We ran r2SCAN+D3(BJ) on In2GaSbAs2 (space group P3m1) and found that its density of states within about 0.2 eV of the Fermi energy is 0.054 states/eV per atom.
We ran AM05 on tetragonal Zn5V4 (space group I4/mmm, No. 139) (-1.6% biaxial strain in the (001) plane) and found that its density of states within about 0.2 eV of the Fermi energy is 0.714 states/eV per atom.
When β-LiAl (space group Fd-3m) is calculated with PBEsol, the density of states within about 0.2 eV of the Fermi energy is 0.175 states/eV per atom and the average Fermi velocity is 5.648 10⁵ m/s.
We ran r2SCAN on cubic SnPd2Li (space group Fm-3m, No. 225) and found that its density of states within about 0.2 eV of the Fermi energy is 0.379 states/eV per atom, its average Fermi velocity is 9.161 10⁵ m/s, its Hill shear modulus is 25.82 GPa, its aggregate Young's modulus Y (VRH) is 72.15 GPa, its elastic stiffness constant C11 is 125.5 GPa and its elastic stiffness constant C12 is 112.6 GPa.
We ran SCAN on rhombohedral Zr5C2N3 (space group R-3m, No. 166) and found that its density of states within about 0.2 eV of the Fermi energy is 0.236 states/eV per atom.
We ran rev-vdW-DF2 on NiBN2 (space group P-3m1) (at 8 GPa) and found that its density of states within about 0.2 eV of the Fermi energy is 0.285 states/eV per atom.
When trigonal ZnCuO2 (space group P3m1, No. 156) (at 12 GPa) is calculated with PBEsol, the density of states within about 0.2 eV of the Fermi energy is 0.597 states/eV per atom, the average Fermi velocity is 2.360 10⁵ m/s and the enthalpy relative to the Cm phase is -11.03 meV atom⁻¹.
When trigonal WTaSSe3 (space group P3m1, No. 156) (-3.6% biaxial strain in the (11-20) plane, other dimensions held) is calculated with rev-vdW-DF2, the density of states within about 0.2 eV of the Fermi energy is 0.424 states/eV per atom, the energy relative to the unstrained structure is 23.88 meV atom⁻¹ and the mean in-plane stress σ_∥ (positive = tensile) is -5.577 GPa.
When tetragonal MnHfSr2O6 (space group P4/mmm, No. 123) is calculated with PBEsol (remark: not the ground state; doubtful), the density of states within about 0.2 eV of the Fermi energy is 0.213 states/eV per atom and the near-E_F spin polarization is 75.04 %.
We ran optB88-vdW on ScNbPS2 (space group R3m) and found that its density of states within about 0.2 eV of the Fermi energy is 0.491 states/eV per atom.
When orthorhombic Ti2ZrHf2N5 (space group Imm2, No. 44) (-0.8% biaxial strain in the (100) plane) is calculated with LDA, the density of states within about 0.2 eV of the Fermi energy is 0.355 states/eV per atom, the energy relative to the unstrained structure is 2.548 meV atom⁻¹ and the mean in-plane stress σ_∥ (positive = tensile) is -5.006 GPa.
We ran PBEsol on CoMn (space group P-6m2) (remark: doubtful) and found that its density of states within about 0.2 eV of the Fermi energy is 1.344 states/eV per atom and its average Fermi velocity is 3.062 10⁵ m/s.